Computed values

Compound	Symmetry	System	Method	Remark	Surface energy [J/m2]	experiment
hcp Ni	P63/mmc	(10-10) surface	DFT (r2SCAN)	-	2.16	Ni (Fm-3m): mean surface energy = 1.86 J/m²
monoclinic V<sub>5</sub>C<sub>2</sub>(30-1) slab	C2/c, no. 15	-	DFT (r2SCAN)	-	2.96	-
triclinic Hf<sub>3</sub>SnO<sub>8</sub>(010) slab	P1, no. 1	-	DFT (r2SCAN)	-	1.49	-
tetragonal ordered Mg<sub>0.25</sub>Zn<sub>0.75</sub>Se(102) slab	I-42m, no. 121	-	DFT (r2SCAN)	-	0.44	-
trigonal CeGaSbO<sub>6</sub>(11-22) slab	P312, no. 149	-	DFT (r2SCAN)	-	1.20	-
orthorhombic BiInTe(101) slab	Pnma, no. 62	-	r2SCAN+rVV10	-	0.51	-
bcc SF6	Im-3m	(110) surface	r2SCAN+rVV10	-	0.07	-
Sc2Ni3Be	P63/mmc	(10-12) surface, no spin	DFT (r2SCAN)	-	1.85	-
cubic LaHfPd<sub>6</sub>(100) slab	Fm-3m, no. 225	-	DFT (r2SCAN)	-	1.68	-
HgIn2O4	Fd-3m	(100) surface	DFT (r2SCAN)	may be polar	1.16	-
Cd3Te2S	P3m1	(11-20) surface	r2SCAN+rVV10	-	0.35	-
orthorhombic zinc tin nitride(110) slab	Pna2<sub>1</sub>, no. 33	-	r2SCAN+rVV10	-	1.78	-